formula  case  functional  remark  bond length C-H [Å]  bond length C-O [Å]  bond length C-C [Å]  bond length C-C (to the surface) [Å]  height above the adsorbate-free surface's top heavy atom [Å]
am-SiO2 with a surface concentration of 4.1 Si-CH3 moieties per nm²  C atom (in C4H8O; bonded to H, O and C, and to C of the surface) of reacted butanal (turned into C5H11O (with CH3 from the slab, on Si)), coverage 0.69 per nm²  r2SCAN+rVV10  one small patch, and a learned potential made the glass; other products may be lower  1.09  1.45  1.52  1.52  -1.1